* decomposition of surface-bound CH2C(CH)O to surface-bound CHC(CH)O and hydrogen adatom on Ru(10-15): harmonic transition-state theory on optB88-vdW//rev-vdW-DF2 (remark: the same calculation in rev-vdW-DF2 missed its lab check on barriers) log10 of the forward rate constant in s⁻¹ (200 °C) 5.6, log10 of the forward rate constant in s⁻¹ (300 °C) 6.9, log10 of the forward rate constant in s⁻¹ (400 °C) 7.9, log10 of the backward rate constant in s⁻¹ (300 °C, per site at unit coverages) 6.3